Computed values

RbAs [P212121, orthorhombic] / DFT-PBE / formation energy: -0.4 eV atom⁻¹
Cs2Au2Bi [P-3m1, trigonal] / DFT (r2SCAN) / formation energy: -0.4 eV atom⁻¹
LiNbO3-type magnesium metastannate / DFT-PBE / formation energy: -2.1 eV atom⁻¹
MnAs [I4/mmm] / DFT (r2SCAN) / formation energy: -0.3 eV atom⁻¹; vs measured: MnAs (P63/mmc): formation enthalpy = -13.7 kcal/mol, or -0.297 eV/atom (298 K)
FeB [I41/amd] / DFT-PBE / formation energy: -0.4 eV atom⁻¹; vs measured: FeB (Pnma): formation enthalpy = -71.13 kJ/mol (298 K)
CaScPd6Ge [R-3m], no spin / DFT (r2SCAN) / formation energy: -0.7 eV atom⁻¹
MnThI6 [R-3] / r2SCAN+rVV10 / formation energy: -1.1 eV atom⁻¹
LiCuGa2Te4 [I-42m, tetragonal] / r2SCAN+rVV10 / formation energy: -0.5 eV atom⁻¹
Ba3Y4O9 [R32, rhombohedral] / DFT (r2SCAN) / formation energy: -3.5 eV atom⁻¹
Cs2Mo6O19 [Fm-3m, cubic] / DFT (r2SCAN) / formation energy: -2.1 eV atom⁻¹
Li2CrH7 [I4/mmm, tetragonal] / DFT (r2SCAN) / formation energy: -0.1 eV atom⁻¹
NiGeP2 [P-1, triclinic] / DFT-PBE / formation energy: -0.2 eV atom⁻¹
NiMn2F6 [C2/c, monoclinic] / r2SCAN+U / formation energy: -2.7 eV atom⁻¹
Yb3(PO4)2 [R-3m, rhombohedral] / DFT-PBE / formation energy: -2.7 eV atom⁻¹
Cs2OsI6 [I4/mmm, tetragonal] / DFT (r2SCAN) / formation energy: -0.8 eV atom⁻¹
NaLiSe [Pnma] / hybrid DFT (HSE06) / formation energy: -1.3 eV atom⁻¹
Lu2Ni14Si3 [R-3m, rhombohedral] / DFT (r2SCAN) / formation energy: -0.5 eV atom⁻¹
lithium orthotitanate (Li4TiO4) [Fmm2, orthorhombic] / DFT (r2SCAN) / formation energy: -2.5 eV atom⁻¹
YbMgSc2O5 [Cmcm, orthorhombic] / DFT-PBE / formation energy: -3.2 eV atom⁻¹
LiAlSi2O6 [C222, orthorhombic] / r2SCAN+rVV10 / formation energy: -3.0 eV atom⁻¹; vs measured: LiAlSi2O6 (α-spodumene, C2/c): formation enthalpy = -3055 kJ/mol
LuCu4Ag [F-43m, cubic] / DFT (r2SCAN) / formation energy: -0.2 eV atom⁻¹
Ga2HfTe4 [P3m1, trigonal] / r2SCAN+D4 / formation energy: -0.7 eV atom⁻¹
Ba4Fe3O9 [Cm, monoclinic] / DFT (r2SCAN) / formation energy: -2.3 eV atom⁻¹
FeSCl [Pca21] / r2SCAN+rVV10 / formation energy: -0.7 eV atom⁻¹
rubidium hexafluorozirconate (Rb2ZrF6) [P-3m1, trigonal] / DFT (r2SCAN) / formation energy: -3.7 eV atom⁻¹
CdMnTe2 [I-42d, tetragonal] / r2SCAN+rVV10 / formation energy: -0.5 eV atom⁻¹
actinium tribromide (AcBr3) [R-3, rhombohedral] / r2SCAN+D4 / formation energy: -2.2 eV atom⁻¹
Ti2OsPd [Fm-3m, cubic] / DFT-PBE / formation energy: -0.6 eV atom⁻¹
Li2ZnO2 [Fdd2, orthorhombic] / r2SCANh / formation energy: -1.8 eV atom⁻¹
Tl2Ba3Se4 [P-3m1] / r2SCAN+rVV10 / formation energy: -1.7 eV atom⁻¹
Gd3B2N4 [Immm] / DFT (r2SCAN) / formation energy: -1.6 eV atom⁻¹
defect chalcopyrite mercury thiogallate / r2SCAN+rVV10 / formation energy: -0.7 eV atom⁻¹